Computed values

Crystal	Symmetry	Case	Theory	Remark	Result
YAl2InN4	Cmmm	-	PW91	doubtful: the cell and its end members may not have kept one structure	energy of mixing from YAl3N4 and YIn3N4 in the Cmmm structure 200.3 meV/atom
CdI4Mg	-	2D sheet	PBEsol	-	lattice constant a 4.174 Å; lattice constant b 7.237 Å; mean distance to the nearest neighbour 2.925 Å; height between the outermost atoms 3.395 Å; mean distance from I to its 3 nearest neighbours 2.944 Å